Calculated properties

IrSb3S6 [P21/m]; r²SCAN+rVV10; elastic constant (C46): -2.1 GPa
triclinic C9H25NOPbSi2 [P-1]; r²SCAN+rVV10; elastic constant (C44): 3.0 GPa; elastic constant (C55): 4.5 GPa; elastic constant (C66): 4.7 GPa; elastic constant (C14): -1.5 GPa; elastic constant (C15): -0.4 GPa; elastic constant (C16): 0.3 GPa
orthorhombic Sc6Mg5Sb [Cmmm]; DFT (r2SCAN); elastic constant (C11): 117 GPa; elastic constant (C12): -2.6 GPa; elastic constant (C13): 50.5 GPa; elastic constant (C22): 114 GPa; elastic constant (C23): 50.8 GPa; elastic constant (C33): 73.2 GPa
SrAlSb [Pnma]; r²SCAN+rVV10; elastic constant (C11): 60.3 GPa; elastic constant (C12): 20.9 GPa; elastic constant (C13): 32.7 GPa; elastic constant (C22): 81.6 GPa; elastic constant (C23): 28.3 GPa; elastic constant (C33): 72.6 GPa
PdPt7Bi2As2 [I4/mmm]; DFT (r2SCAN); elastic constant (C11): 194 GPa; elastic constant (C12): 134 GPa; elastic constant (C13): 101 GPa; elastic constant (C33): 215 GPa; elastic constant (C44): 32.1 GPa; elastic constant (C66): 80.3 GPa
HoNiAl [P-62m]; DFT (r2SCAN); elastic constant (C11): 143 GPa; elastic constant (C12): 67.3 GPa; elastic constant (C13): 94.7 GPa; elastic constant (C33): 129 GPa; elastic constant (C44): 64.4 GPa
Na2Ti3Cl8 [C2/m]; r²SCAN+U; elastic constant (C46): -1.7 GPa
monoclinic Sn6Te3Se2S [C2/m]; r²SCAN+rVV10; elastic constant (C11): 92.2 GPa; elastic constant (C12): 25.3 GPa; elastic constant (C13): 38.6 GPa; elastic constant (C22): 91.8 GPa; elastic constant (C23): 38.7 GPa; elastic constant (C33): 74.1 GPa
Sr2GaGe [P21/m]; DFT (r2SCAN); elastic constant (C11): 67.9 GPa; elastic constant (C12): 18.2 GPa; elastic constant (C13): 21.1 GPa; elastic constant (C22): 87.2 GPa; elastic constant (C23): 19.3 GPa; elastic constant (C33): 73.6 GPa
monoclinic Bi2CuSbO6 [P21/c]; DFT (r2SCAN); elastic constant (C11): 77.0 GPa; elastic constant (C12): 22.7 GPa; elastic constant (C13): 66.4 GPa; elastic constant (C22): 148 GPa; elastic constant (C23): 99.3 GPa; elastic constant (C33): 228 GPa
SrCa7Mn7TiO23 [P1]; r²SCAN+U; elastic constant (C11): 282 GPa; elastic constant (C12): 121 GPa; elastic constant (C13): 116 GPa; elastic constant (C22): 281 GPa; elastic constant (C23): 121 GPa; elastic constant (C33): 244 GPa
rhombohedral Co2Fe3Nb(PO4)6 [R3]; r²SCAN+U; elastic constant (C11): 241 GPa; elastic constant (C12): 114 GPa; elastic constant (C13): 88.9 GPa; elastic constant (C33): 199 GPa; elastic constant (C44): 45.8 GPa; elastic constant (C14): -0.9 GPa
monoclinic In2TeSe2 [C2/m]; r²SCAN+rVV10; elastic constant (C46): 0.1 GPa
orthorhombic CaGe2O5 [Pbam]; DFT (r2SCAN); elastic constant (C44): 86.9 GPa; elastic constant (C55): 84.7 GPa; elastic constant (C66): 94.8 GPa
orthorhombic K2[B(OH)3](C2O4) [Pnma]; r²SCAN+rVV10; elastic constant (C11): 79.4 GPa; elastic constant (C12): 16.5 GPa; elastic constant (C13): 44.2 GPa; elastic constant (C22): 29.2 GPa; elastic constant (C23): 19.3 GPa; elastic constant (C33): 92.0 GPa
rhombohedral CoAuS2 [R-3m]; DFT (r2SCAN); elastic constant (C11): 173 GPa; elastic constant (C12): 56.2 GPa; elastic constant (C13): 72.2 GPa; elastic constant (C33): 366 GPa; elastic constant (C44): 26.2 GPa; elastic constant (C14): -1.1 GPa
orthorhombic Ba3Pd2Ga2 [Immm]; DFT (r2SCAN); elastic constant (C44): 14.7 GPa; elastic constant (C55): 7.7 GPa; elastic constant (C66): 5.1 GPa
triclinic RbCrCl3 [P-1]; r²SCAN+U+rVV10; elastic constant (C24): -0.1 GPa; elastic constant (C25): 0.7 GPa; elastic constant (C26): 1.7 GPa; elastic constant (C34): 1.7 GPa; elastic constant (C35): -1.2 GPa; elastic constant (C36): -0.8 GPa
tetragonal VNi6Ge [P4/mmm]; DFT (r2SCAN); elastic constant (C11): 322 GPa; elastic constant (C12): 175 GPa; elastic constant (C13): 182 GPa; elastic constant (C33): 301 GPa; elastic constant (C44): 126 GPa; elastic constant (C66): 136 GPa
orthorhombic La3AgN [Cmcm]; r²SCAN+rVV10; elastic constant (C44): 9.1 GPa; elastic constant (C55): 23.0 GPa; elastic constant (C66): 15.0 GPa
cubic Ni3AgN [Pm-3m]; DFT (r2SCAN); elastic constant (C11): 328 GPa; elastic constant (C12): 147 GPa; elastic constant (C44): 66.6 GPa
ScHCl [R-3m]; r²SCAN+rVV10; elastic constant (C11): 121 GPa; elastic constant (C12): 41.4 GPa; elastic constant (C13): 11.6 GPa; elastic constant (C33): 46.7 GPa; elastic constant (C44): 11.4 GPa; elastic constant (C14): 4.7 GPa
orthorhombic TaW3 [Cmcm]; DFT (r2SCAN); elastic constant (C44): 149 GPa; elastic constant (C55): 117 GPa; elastic constant (C66): 117 GPa
Ta2Co3Rh3 [Pmmm]; DFT (r2SCAN); elastic constant (C11): 377 GPa; elastic constant (C12): 217 GPa; elastic constant (C13): 193 GPa; elastic constant (C22): 354 GPa; elastic constant (C23): 187 GPa; elastic constant (C33): 256 GPa